{"compound": "clean ruthenium (0001) versus OH-terminated amorphous HfO2 (6.7 OH/nm²)", "system": "initial uptake of MoO2Cl2 after the inhibitor acetylacetone (enol) (100 Pa; a layer with a one-molecule gap in each cell wherever it stays), precursor partial pressure 10 Pa", "method": "transition-state theory on rev-vdW-DF2//r²SCAN+rVV10 (no better than guessing on published processes)", "remark": "this method missed its lab check on sticking probabilities; first steps on ideal surfaces, not a film's selectivity; one patch of a glass that a learned potential made; this approach missed its lab check on selectivity; uptake on HfO2 is rough; uptake on Ru(0001) may be too high", "log10 uptake rate on Ru(0001) minus log10 uptake rate on HfO2 at 250 °C": 0.9}